DFT results

Within r²SCAN+rVV10, a surface Co atom (bonded to 7 Si, and to Hf of the adsorbate; 0.5 Å below the adsorbate-free surface's top heavy atom) beside intact adsorbed HfCl4 on adsorbate-free CoSi2(111) cut to expose an intact Si-Co-Si sandwich layer (adsorbed at an areal density of 0.91/nm²) (remark: at best metastable, as a reacted form is lower) is found to have a shortest Co-Si bond distance of 2.24 Å, a maximum Co–Si bond length of 2.44 Å and a substrate–adsorbate bond distance d(Co–Hf) of 2.63 Å.